First-principles data

formula & system & theory & remark & result \\
\hline
the reaction cyclo[C(CHCH3)CHCHCHCH]* → cyclo[C(CHCH2)CHCHCHCH]* + H* on Al-terminated Ni2Al3(10-11) & - & harmonic transition-state theory on rev-vdW-DF2 & this method missed its lab check on barriers & log10 of the rate constant of the forward reaction in s⁻¹ at 200 °C 0.9; log10 of the rate constant of the forward reaction in s⁻¹ at 300 °C 3.0; log10 of the rate constant of the forward reaction in s⁻¹ at 400 °C 4.6; common logarithm of the rate constant of the back reaction in s⁻¹ per site, at 300 °C and unit coverages 1.1; log10 of the reactive sticking coefficient at 300 °C 0.0 \\
bond-breaking step N₂O* → N₂* + O* on chlorine-precovered molybdenum (110), 8.9 Cl nm⁻² & supercell area of 1.12 nm² & harmonic transition-state theory on RPBE//rev-vdW-DF2 & the layer rearranges into a higher form than its reference, and a lower one may exist; an adsorbed state may be short-lived; the barrier may be far too high, as the path may not begin at the reactant's lowest pose; the reactant is unbound in this method, so this means little & log10 of the rate constant of the forward reaction in s⁻¹ at 200 °C 7.0; log10 of the rate constant of the forward reaction in s⁻¹ at 300 °C 8.0; log10 of the rate constant of the forward reaction in s⁻¹ at 400 °C 8.7 \\
the reaction Al(CH3)Cl2* → AlCl2* + CH3* on Al-terminated NiAl(100) & - & harmonic transition-state theory on rev-vdW-DF2 & this method missed its lab check on barriers & log10 of the rate constant of the forward reaction in s⁻¹ at 200 °C 5.9; log10 of the rate constant of the forward reaction in s⁻¹ at 300 °C 7.0; log10 of the rate constant of the forward reaction in s⁻¹ at 400 °C 7.8; common logarithm of the rate constant of the back reaction in s⁻¹ per site, at 300 °C and unit coverages 7.6; log10 of the reactive sticking coefficient at 300 °C 0.0 \\
conversion of adsorbed Ru(acac)3 into adsorbed Ru(acac)2 plus adsorbed acac on Ru(10-15) covered beforehand with 1.2 acac per nm² & 1.69 nm² cell, acac: acetylacetonate & harmonic transition-state theory on RPBE//rev-vdW-DF2 & the barrier may be far too high, as the path may not begin at the reactant's lowest pose; may be too fast, as any rise to the separated fragments isn't counted; the reactant is unbound in this method, so this means little & log10 of the rate constant of the forward reaction in s⁻¹ at 200 °C 13.0; log10 of the rate constant of the forward reaction in s⁻¹ at 300 °C 13.1; log10 of the rate constant of the forward reaction in s⁻¹ at 400 °C 13.1 \\
the reaction SiCl4* → SiCl3* + Cl* on Co/Si-terminated CoSi(100) precovered with 1.3 iPr-amd per nm² & 1.56 nm² cell, iPr-amd: N,N'-diisopropylacetamidinate & harmonic transition-state theory on RPBE//rev-vdW-DF2 & DFT didn't follow the whole path; may be too fast, as any rise to the separated fragments isn't counted; the reactant is unbound in this method, so this means little & log10 of the rate constant of the forward reaction in s⁻¹ at 200 °C 4.4; log10 of the rate constant of the forward reaction in s⁻¹ at 300 °C 5.8; log10 of the rate constant of the forward reaction in s⁻¹ at 400 °C 6.8 \\
HfSi(210) surface reaction SiFI₂* → SiI₂* + F* (Si-terminated slab, cell edges b < c < a) & - & harmonic transition-state theory on optB88-vdW//rev-vdW-DF2 & the same calculation in rev-vdW-DF2 missed its lab check on barriers & log10 of the rate constant of the forward reaction in s⁻¹ at 200 °C 5.7; log10 of the rate constant of the forward reaction in s⁻¹ at 300 °C 6.9; log10 of the rate constant of the forward reaction in s⁻¹ at 400 °C 7.8; common logarithm of the rate constant of the back reaction in s⁻¹ per site, at 300 °C and unit coverages 4.8 \\
reaction CuCl* + H* → Cu* + HCl* on Al/Cu-terminated η2-CuAl(001) (axes b < c < a) & - & harmonic transition-state theory on RPBE//rev-vdW-DF2 & only an estimate, as no saddle converged & log10 of the forward rate constant in site⁻¹ s⁻¹ at 200 °C and unit coverages -5.5; log10 of the forward rate constant in site⁻¹ s⁻¹ at 300 °C and unit coverages -2.1; log10 of the forward rate constant in site⁻¹ s⁻¹ at 400 °C and unit coverages 0.4; common logarithm of the rate constant of the back reaction in s⁻¹ per site, at 300 °C and unit coverages 13.1 \\
bond scission of adsorbed CH₃CH₂I that gives CH₂CH₂I* and H* on cobalt (0001) & - & harmonic transition-state theory on r2SCAN+rVV10//rev-vdW-DF2 & the same calculation in rev-vdW-DF2 missed its lab check on barriers; the path may rise further; only an estimate, as no saddle converged; a reactant or product has no intact minimum; further bonds break past the saddle & log10 of the rate constant of the forward reaction in s⁻¹ at 200 °C 9.5; log10 of the rate constant of the forward reaction in s⁻¹ at 300 °C 9.9; log10 of the rate constant of the forward reaction in s⁻¹ at 400 °C 10.3; log10 of the reactive sticking coefficient at 300 °C 0.0 \\
IrCl(CO)₃* → IrCl(CO)₂* + CO* on H-precovered (7.8 nm⁻²) Al/Ir-terminated IrAl(110) & supercell area of 1.02 nm² & harmonic transition-state theory on rev-vdW-DF2 & this method missed its lab check on clean surfaces' barriers; a bond is so stretched that an adsorbate may be little more than its pieces; an adsorbed state may be short-lived; the layer rearranges into a higher form than its reference, and a lower one may exist; may be too fast, as any rise to the separated fragments isn't counted; further bonds break past the saddle & log10 of the rate constant of the forward reaction in s⁻¹ at 200 °C 7.0; log10 of the rate constant of the forward reaction in s⁻¹ at 300 °C 7.9; log10 of the rate constant of the forward reaction in s⁻¹ at 400 °C 8.5 \\
reaction Rh(cod)(Cp)* → Rh(cyclo[CH2CH2CHCHCH2CHCHCH])(Cp)* + H* on Rh(211) precovered with 11.2 H per nm² & 1.78 nm² cell, cod: 1,5-cyclooctadiene & harmonic transition-state theory on optB88-vdW//rev-vdW-DF2 & the same calculation in rev-vdW-DF2 missed its lab check on clean surfaces' barriers; an adsorbate's ring lies on the surface, and has nearly left its metal; the barrier may be too high, as the path starts above the reactants' lowest state; may be too fast, as any rise to the separated fragments isn't counted & log10 of the rate constant of the forward reaction in s⁻¹ at 200 °C 3.7; log10 of the rate constant of the forward reaction in s⁻¹ at 300 °C 5.2; log10 of the rate constant of the forward reaction in s⁻¹ at 400 °C 6.3 \\
RuH₂(PF₃)* → RuH(PF₃)* + H* on Al/Ru-terminated RuAl(110) & - & harmonic transition-state theory on RPBE//rev-vdW-DF2 & a ligand is bound by another atom than usual & log10 of the rate constant of the forward reaction in s⁻¹ at 200 °C 12.6; log10 of the rate constant of the forward reaction in s⁻¹ at 300 °C 12.8; log10 of the rate constant of the forward reaction in s⁻¹ at 400 °C 12.9; common logarithm of the rate constant of the back reaction in s⁻¹ per site, at 300 °C and unit coverages 9.8 \\
H₂* + F* → HF* + H* on Mo₅Si₃ (110), Si-terminated surface & - & harmonic transition-state theory on rev-vdW-DF2 & this method missed its lab check on barriers; DFT didn't follow the whole path & log10 of the forward rate constant in site⁻¹ s⁻¹ at 200 °C and unit coverages 0.8; log10 of the forward rate constant in site⁻¹ s⁻¹ at 300 °C and unit coverages 2.4; log10 of the forward rate constant in site⁻¹ s⁻¹ at 400 °C and unit coverages 3.6; common logarithm of the rate constant of the back reaction in s⁻¹ per site, at 300 °C and unit coverages 8.8 \\